Simulation summary

- triclinic C₁₂H₆F₂N₂O₂ (P1̄): r2SCAN+rVV10 shifted to the HSE06 gap onset of direct absorption at 1 per μm 3.90 eV, computed onset above band gap 0.12 eV, onset of direct absorption at 10 per μm 3.91 eV, direct absorption at 589 nm 0.00 per μm, efficiency of an ideal solar cell 0.5 μm thick by direct absorption 0.1 %
- Na2VBr4 (Cmmm): r2SCAN+U+rVV10 shifted to the HSE06 gap refractive index at long wavelengths 1.75, electronic permittivity 3.05, refractive index at 589 nm 1.78, birefringence at long wavelengths 0.031, birefringence at 589 nm 0.035, Abbe number 36
- orthorhombic AlScBa₂Se₅ (Cmc2₁): r2SCAN+rVV10 nearest neighbours (Al–Se) 2.33 Å, nearest neighbours (Sc–Se) 2.59 Å, nearest neighbours (Ba–Se) 3.20 Å
- rhombohedral GaZn₂Au₄Mg (R3̄m): DFT-r2SCAN unscreened plasma energy of free electrons 8.16 eV, least unscreened plasma energy over polarisations 7.98 eV, lowest plasmon 11.30 eV, plasmonic quality −ε1/ε2 at 633 nm 0.92, sunlight absorbed by an opaque piece 20 %, daylight through a 10 nm film 17 %